Computed values

## Cu (space group No. 225), interstitial N at the intrinsic stacking fault on (111)
DFT (r2SCAN) results
remark: not checked against measurements
segregation energy at the lowest-energy site in the fault (negative = bound): -0.240 eV

## InN (space group P63mc), Tl on In's site at the I2 stacking fault on (0001), charge 0
HSE06 on r2SCAN geometries results
remark: not checked against measurements
ΔE$_{seg}$ (site adjacent to the fault plane, nearest position, negative = segregation favored): -0.041 eV

## GaP (space group F-43m), Zn on Ga's site at the antiphase boundary on (110), after sliding sideways from the ideal structure, charge -1
r2SCAN (VASP) results
remark: not checked against measurements; the reference site may not be converged
ΔE$_{seg}$ (site adjacent to the fault plane, nearest position, negative = segregation favored): 0.249 eV
E$_{seg}$ at the most stable site near the fault, negative for binding: -0.068 eV

## ZnO (space group No. 186), Co on Zn's site at the I1 stacking fault on (0001), in the q = 0 charge state
HSE06 on r2SCAN geometries results
remark: not checked against measurements
ΔE$_{seg}$ (site adjacent to the fault plane, nearest position, negative = segregation favored): -0.005 eV

## B in place of one Zr atom 4.3 Å below the Si-terminated ZrSi2(021) surface, axes c < a < b, B relaxes off the site
BEEF-vdW on rescaled rev-vdW-DF2 geometries results
remark: the same calculation in rev-vdW-DF2 missed its lab check on pure metals; metastable, as a structure with a displaced host atom lies lower; reference state: a host atom moved far off its site; reference state: metastable, as the impurity lies lower away from the site
segregation energy relative to the equivalent site 4.6 Å below the surface (negative if this site is favored): -0.39 eV

## Ir (space group No. 225), Os on Ir's site at the coherent twin boundary on (111)
PBEsol on r2SCAN geometries results
remark: not checked against measurements
ΔE$_{seg}$ (site adjacent to the fault plane, nearest position, negative = segregation favored): -0.034 eV

## Ta (space group No. 229), Be on Ta's site at the top of the slip by 1/2[1-11] on (110)
DFT (r2SCAN) results
remark: not checked against measurements
ΔE$_{seg}$ (site adjacent to the fault plane, nearest position, negative = segregation favored): -0.262 eV
change in fault energy per 1% of sites, estimated for a dilute random solid solution: -10.9 mJ/m²

## Ge (space group No. 227), Zr on Ge's site at the intrinsic stacking fault on (111), in the q = 0 charge state
HSE06 on r2SCAN geometries (VASP) results
remark: not checked against measurements; a lower structure may be missing
ΔE$_{seg}$ (site adjacent to the fault plane, nearest position, negative = segregation favored): -0.435 eV
E$_{seg}$ at the most stable site near the fault, negative for binding: -0.455 eV

## Au (space group No. 225), Mn on Au's site at the intrinsic stacking fault on (111)
DFT (r2SCAN) results
remark: not checked against measurements
ΔE$_{seg}$ (site adjacent to the fault plane, nearest position, negative = segregation favored): 0.013 eV
E$_{seg}$ at the most stable site near the fault, negative for binding: -0.002 eV

## C in place of one Ti atom 2.2 Å below the Ti(0001) surface
r2SCAN+rVV10 on rescaled rev-vdW-DF2 geometries results
remark: the same calculation in rev-vdW-DF2 missed its lab check on pure metals; magnetic, but relaxed without spin; a whole plane shifted sideways, so it may depend on the slab's size; metastable, as a structure with a displaced host atom lies over 1 eV lower; reference state: metastable, as a structure with a displaced host atom lies over 1 eV lower
segregation energy relative to the equivalent site 4.5 Å below the surface (negative if this site is favored): -0.53 eV

## CdS (space group P63mc), Zn on Cd's site at the I2 stacking fault on (0001), charge 0
PBEsol on r2SCAN geometries results
remark: not checked against measurements
ΔE$_{seg}$ (site adjacent to the fault plane, nearest position, negative = segregation favored): -0.003 eV
E$_{seg}$ at the most stable site near the fault, negative for binding: -0.006 eV

## Ru (space group No. 194), Ta on Ru's site at the coherent twin boundary on (10-11)
PBEsol on r2SCAN geometries results
remark: not checked against measurements; the reference site may not be converged
segregation energy at the smaller site in the fault plane (negative = bound): 0.210 eV
E$_{seg}$ at the most stable site near the fault, negative for binding: -0.389 eV

## Al_Co in CoSi(100) (Co/Si-terminated, site depth 0.1 Å)
RPBE on rescaled rev-vdW-DF2 geometries results
remark: the same calculation in rev-vdW-DF2 missed its lab check on pure metals
segregation energy relative to the equivalent site 4.3 Å below the surface (negative if this site is favored): -1.13 eV

## BN (space group No. 216), interstitial He at the coherent twin boundary on (111), rotational twin, charge state 0
PBEsol on r2SCAN geometries results
remark: not checked against measurements
segregation energy at the lowest-energy site in the fault (negative = bound): -0.709 eV

## Mo (space group No. 229), interstitial He at the coherent twin boundary on (112)
DFT (r2SCAN) results
remark: not checked against measurements; may not be converged with the cell's size
segregation energy at the lowest-energy site in the fault (negative = bound): -0.783 eV

## Pt (space group No. 225), Se on Pt's site at the coherent twin boundary on (111)
DFT (r2SCAN) results
remark: not checked against measurements; a lower structure may be missing
ΔE$_{seg}$ (site adjacent to the fault plane, nearest position, negative = segregation favored): -0.129 eV

## I in place of one Si atom 1.5 Å below the Si-terminated IrSi(011) surface, axes b < a < c
RPBE on rescaled rev-vdW-DF2 geometries results
remark: the same calculation in rev-vdW-DF2 missed its lab check on pure metals; a whole plane shifted sideways, so it may depend on the slab's size; metastable, as the impurity lies over 1 eV lower away from the site; reference state: a whole plane shifted sideways, so it may depend on the slab's size
segregation energy relative to the equivalent site 4.5 Å below the surface (negative if this site is favored): 0.14 eV

## SiC (space group P63mc), B on Si's site at the single Shockley stacking fault (4,2) on (0001), 6H polytype, Zhdanov numbers counted towards the Si face, charge -1
DFT (r2SCAN) results
remark: not checked against measurements
dopant segregation energy at the site closest to the fault plane, taken from the side of the polar fault with the lower dopant energy, negative values meaning segregation is favored: -0.019 eV
minimum segregation energy over sites near the planar fault, for the side of the polar fault on which the defect has the lower energy, negative if bound to the fault: -0.041 eV

## C (space group No. 227), In on C's site at the coherent twin boundary on (111), charge state 0, with its electron or hole retained, as under heavy doping
HSE06 on r2SCAN geometries results
remark: not checked against measurements
ΔE$_{seg}$ (site adjacent to the fault plane, nearest position, negative = segregation favored): -0.486 eV

## Ag (space group Fm-3m), Ni on Ag's site at the intrinsic stacking fault on (111)
DFT (r2SCAN) results
remark: not checked against measurements
ΔE$_{seg}$ (site adjacent to the fault plane, nearest position, negative = segregation favored): 0.029 eV
E$_{seg}$ at the most stable site near the fault, negative for binding: 0.000 eV

## RuAl (space group No. 221), Si on Al's site at the top of the slip by [001] on (110)
PBEsol on r2SCAN geometries results
remark: not checked against measurements; the straight path's top, though a path that relaxes sideways is lower
ΔE$_{seg}$ (site adjacent to the fault plane, nearest position, negative = segregation favored): -0.217 eV

## MoSi2 (space group I4/mmm), V on Mo's site at the stacking fault on (110), with a shift of 1/4[1-11]
RPBE on r2SCAN geometries results
remark: not checked against measurements
ΔE$_{seg}$ (site adjacent to the fault plane, nearest position, negative = segregation favored): -0.111 eV

## GaN (space group No. 186), In on Ga's site at the extrinsic stacking fault on (0001), in the q = 0 charge state
DFT (r2SCAN) results
remark: not checked against measurements
ΔE$_{seg}$ (site adjacent to the fault plane, nearest position, negative = segregation favored): 0.010 eV
E$_{seg}$ at the most stable site near the fault, negative for binding: -0.002 eV
change in fault energy per 1% of sites, estimated for a dilute random solid solution: 1.1 mJ/m²

## Rh (space group No. 225), Mg on Rh's site at the coherent twin boundary on (111)
RPBE on r2SCAN geometries results
remark: not checked against measurements
ΔE$_{seg}$ (site adjacent to the fault plane, nearest position, negative = segregation favored): -0.083 eV
E$_{seg}$ at the most stable site near the fault, negative for binding: -0.069 eV

## GaSb (space group No. 216), Se on Sb's site at the antiphase boundary on (110), in the q = +1 charge state
HSE06 on r2SCAN geometries (VASP) results
remark: not checked against measurements
ΔE$_{seg}$ (site adjacent to the fault plane, nearest position, negative = segregation favored): 0.326 eV
E$_{seg}$ at the most stable site near the fault, negative for binding: -0.036 eV

## AlN (space group No. 186), O on N's site at the prismatic stacking fault on (11-20), displacement vector 1/2[1-101], charge state +1
PBEsol on r2SCAN geometries results
remark: not checked against measurements
ΔE$_{seg}$ (site adjacent to the fault plane, nearest position, negative = segregation favored): -0.260 eV

## TiN (space group No. 225), Pt on Ti's site at the coherent twin boundary through the cations on (111)
PBEsol on r2SCAN geometries results
remark: not checked against measurements; the reference site may not be converged; a lower structure may be missing
ΔE$_{seg}$ (site adjacent to the fault plane, nearest position, negative = segregation favored): -0.955 eV

## Si (space group No. 227), interstitial K at the extrinsic stacking fault on (111), in the q = +1 charge state
HSE06 on r2SCAN geometries (VASP) results
remark: not checked against measurements
minimum segregation energy over sites in or beside the fault (negative for attraction): -1.561 eV

## substitutional As on the Si site 0.6 Å below the Ni-terminated δ-Ni$_2$Si(100) surface, indexed with b < a < c, As off-site after relaxation
RPBE on rescaled rev-vdW-DF2 geometries results
remark: the same calculation in rev-vdW-DF2 missed its lab check on pure metals
segregation energy relative to the equivalent site 3.5 Å below the surface (negative if this site is favored): -1.29 eV

## Pt substituting for one Al atom in the top layer of Al/Co-terminated CoAl(110)
r2SCAN+rVV10 on rescaled rev-vdW-DF2 geometries results
remark: the same calculation in rev-vdW-DF2 missed its lab check on pure metals; the slab may have a lower magnetic state; reference state: run without spin, though it may be magnetic
segregation energy relative to the equivalent site 4.1 Å below the surface (negative if this site is favored): -0.97 eV

## one Sb atom filling a single Nb vacancy 1.2 Å beneath the Si-terminated (10-12) facet of NbSi$_2$, optimized geometry has Sb off its nominal site
RPBE on rescaled rev-vdW-DF2 geometries results
remark: the same calculation in rev-vdW-DF2 missed its lab check on pure metals; reference state: metastable, as a structure with a displaced host atom lies lower
segregation energy relative to the equivalent site 4.1 Å below the surface (negative if this site is favored): -3.05 eV

## GaAs (space group F-43m), S on As's site at the coherent twin boundary on (111), a rotation twin, charge +1
PBEsol on rescaled r2SCAN geometries (VASP) results
remark: not checked against measurements; uncertain by about 0.005 eV from the potential step across the fault
dopant segregation energy at the site closest to the fault plane, taken from the side of the polar fault with the lower dopant energy, negative values meaning segregation is favored: -0.022 eV